Calculated properties

The reaction Ni(py)2* + 2 Cl* → Ni vacancy + NiCl2(py)2(g) (py = pyridine) at a top Ni atom (originally bonded to 5 Cl) on NiCl2(10-14) (1.44 nm² cell) was studied in rev-vdW-DF2//r²SCAN+rVV10 (remark: not checked against measurements; a structure isn't fully relaxed; another spin state is close in energy; its electronic state is in doubt), where its desorption energy of the etch product equals 1.92 eV. Within HISS, oxygen interstitial defect in amorphous In-Ga-Zn oxide of metal composition In:Ga:Zn = 2:3:1 (peroxide site, distances for charge 0: r(In–O_a) = 2.10, 2.13 Å, r(Ga–O_b) = 1.91 Å, r(In–O_b) = 2.33 Å, EC − EF = 0, ref. ½O2) (remark: a learned potential made the glass; not checked against measurements, and a related check on crystals missed; one site in one model) is found to have a formation energy (charge 0) of 0.91 eV and a formation energy (charge -2) of -1.79 eV. The reaction Zn* + F* + H2(g) → ZnH* + HF(g) at a top Zn atom (originally bonded to 4 F and 1 O) on fluorine-passivated wurtzite ZnO(10-10) with 11.9 fluorine atoms per nm² (in-plane supercell area: 1.34 nm2) was studied in HSE06-D3(BJ)//r²SCAN+rVV10 (remark: not checked against measurements; a state may be metastable; the surface is metastable, as it has a lower form), where its reaction energy of the ligand's uptake equals 0.91 eV. Within r2SCAN, an O atom (bonded to 2 Ga and 1 Zn; 2.74 Å from the defect) at an O vacancy (charge 0; the missing O was bonded to 1 Ga and 2 Zn; nearest metals Ga at 1.6 Å, Zn at 1.6 Å, Zn at 1.7 Å, Zn at 3.2 Å and Ga at 3.3 Å) in amorphous Ga-Zn-O with Ga:Zn = 1:5 (remark: not checked against measurements; a learned potential made the glass; with the core hole its sign may differ) is found to have an initial-state O 1s binding-energy shift (relative to its element's mean in the defect-free film) of 0.23 eV and an initial-state O 1s binding-energy shift (relative to the same atom without the defect) of 0.03 eV. Selenium on the nitrogen site in beta-Si3N4 (space group No. 176) (on N bonded to 3 Si at 1.73 Å on average, magnetization 0 μB per cell at charge +1 and 1 μB per cell at charge 0, not the lowest-energy form at charge +1) was studied in HISS + one-dimensional multiphonon theory with HSE06 coupling (remark: one charge is never the lowest (negative U); one vibration describes it poorly; from an extrapolated curve; near or past the s-wave limit, so it only shows fast capture; such values missed their lab check badly, and real capture can be far faster), where its direct multiphonon capture cross-section at 300 K (electron capture at charge +1) equals 5.5e-13 cm². Within vdW-DF2, NF3 adsorbed on bare Ru(0001) (coverage 0.99 per nm², reacted: split into N (on Ru) and 3 × F (on Ru), 3 F-N bonds opened) (remark: the same calculation in r2SCAN+rVV10 missed its lab check; other products may be lower) is found to have a reactive adsorption energy from the gas (negative if exothermic) of -7.25 eV. Within rev-vdW-DF2, CH2CHCH2 adlayer on the Ni-terminated δ-Ni2Si(100) surface (lattice parameters b < a < c) (periodic surface cell of 1.05 square nanometres) (remark: not checked against measurements) is found to have a mean formation energy per adsorbate (6.7 per nm², against CH4(g) and H2(g)) of 3.02 eV. e + MoCl2I → I + MoCl2+ + 2e (dissociative ionization, gas phase) was studied in CCSD(T)//ωB97X-D3(BJ) (remark: not checked against measurements), where its thermochemical threshold energy at 0 K equals 11.23 eV. The reaction Ge-H* + SiMe3(NMe2) → Ge-SiMe3* + HNMe2 (ligand exchange on a hydrogen-ended surface) on Ge(111) terminated by one H atom per outermost Ge atom (1.25 nm² simulation cell) was studied in r²SCAN+rVV10, where its length of the new Si-Ge bond in the product equals 2.42 Å. Selenium on the oxygen site in alpha-Al2O3 (space group No. 167) (μ_tot(q = +6) = 0 μB, μ_tot(q = +5) = 1 μB) was studied in HSE06 (remark: it has rearranged away from the named sites; an unsure charge correction), where its mass-weighted displacement ΔQ between the charge states (+6/+5) equals 3.77 amu^½ Å and its largest displacement of an atom between the charge states (+6/+5) equals 0.53 Å. An In atom (bonded to 5 O and 1 H; to 6 O without the defect; 2.19 Å from the defect) at an O vacancy holding one H (charge +1; as H on metal; the missing O was bonded to 2 In and 2 Zn; nearest metals Zn at 2.0 Å, In at 2.2 Å, In at 2.2 Å, Zn at 2.5 Å and Zn at 3.5 Å) in amorphous In-Ga-Zn-O (In:Ga:Zn = 2:1:1) was studied in LAK on r²SCAN geometries (remark: such values missed their lab check, which had only other elements; a learned potential made the glass), where its quadrupole coupling C_Q of ¹¹⁵In equals -262 MHz. wurtzite Al0.83Sc0.17N with Lu on 8.33% of the cation sites (stress-free, one quasi-random Al36Sc8Lu4N48 cell) was studied in PBEsol, where its longitudinal sound speed along c at open circuit equals 8.16 km/s.